DFT results

At the DFT (LDA) level, ordered Mg<sub>0.125</sub>Hg<sub>0.875</sub>S<sub>0.25</sub>Te<sub>0.75</sub> in Pm (remark: doubtful: it includes the strain energy of another functional's geometry) shows an E<sub>mix</sub> (ref. Mg<sub>4</sub>STe<sub>3</sub> and Hg<sub>4</sub>STe<sub>3</sub>, both R3m) of -9.389 meV/atom.